Co3NiGa2 (P-3m1), on the lattice of Rh3NiGa2 by BEEF-vdW -> net spin moment 0.6 μB/atom
EuNiSn₃ (I4mm), biaxially strained by -0.8% in the (001) plane by PBEsol -> net spin moment 1.4 μB/atom
CoPd5 (R32), at 12 GPa by PBEsol -> net spin moment 0.6 μB/atom
Mn₂PRh₃ (P3̄m1) by r2SCAN -> net spin moment 1.7 μB/atom
MnPPd (Pmmn), ↑↓↑↓ spin order by MS-PBEl -> net spin moment 0.0 μB/atom
Co₂O₄PtSi (Fmm2) by OFR2 -> net spin moment 0.8 μB/atom
Mn₂NiS₄ (C2/m) by PBEsol (remark: not the ground state) -> net spin moment 0.3 μB/atom
MnO₃Ti (R3c), biaxially strained by -2.4% in the (0001) plane by PBEsol -> net spin moment 0.0 μB/atom
FePd₃ (I4/mmm) by HSEsol -> net spin moment 1.1 μB/atom [measured: FePd3 (Cu3Au type, Pm-3m): saturation moment per atom 1.06 μB (300 K)]
Cr₂MnSe₆Si (R3), biaxially strained by +2% in the (0001) plane by PBEsol -> net spin moment 0.9 μB/atom
CrHfN₄Ti₂ (R3m) by r2SCAN -> net spin moment 0.3 μB/atom
BiNiV (P6₃/mmc) by PBEsol (remark: not the ground state) -> net spin moment 0.4 μB/atom
CrGa2As2 (Ibam) by r2SCAN -> net spin moment 0.4 μB/atom
Zn4NiMnGa2 (P4/mmm) by r2SCAN (remark: not the ground state) -> net spin moment 0.5 μB/atom
Pd₅SiV (P4/mmm) by r2SCAN+D3(BJ)-ATM -> net spin moment 0.2 μB/atom
CoNi₅ (P6̄2m) by HLE17 -> net spin moment 0.8 μB/atom